hybrid DFT (HSE06) predicts that a substitutional vanadium impurity at the Ge site in rutile germania (P4_2/mnm) (charge 0, spin 1/2, about D2h symmetry, nucleus: V with 6 O at 1.91 to 1.92 Å, part of the defect and with the most spin) (remark: transition-metal guests' couplings missed their lab check; the orbital term is left out, and may be large) has a smallest-magnitude principal value of the ⁵¹V hyperfine tensor of -23.1 MHz, a second-strongest principal component of the vanadium-51 hyperfine coupling of 29.8 MHz, a ⁵¹V HFC tensor eigenvalue with the largest absolute value of -323 MHz and a core spin-polarization contribution to A_iso(⁵¹V) of -257 MHz.
hybrid DFT (HSE06) predicts that the complex formed by a substitutional P impurity at the C site and a substitutional vanadium impurity at the Si site in 4H-silicon carbide (P6_3mc) (4H polytype, charge 0, spin 1, on the quasi-cubic site of C and the quasi-cubic site of Si, about C3v symmetry, nucleus: V with 4 C at 1.99 to 2.47 Å and 1 P at 2.28 Å, part of the defect and with the most spin) (remark: transition-metal guests' couplings missed their lab check; the orbital term is left out, and may be large) has a smallest-magnitude principal value of the ⁵¹V hyperfine tensor of 4.44 MHz, a second-strongest principal component of the vanadium-51 hyperfine coupling of -119 MHz, a ⁵¹V HFC tensor eigenvalue with the largest absolute value of -119 MHz and a core spin-polarization contribution to A_iso(⁵¹V) of -216 MHz.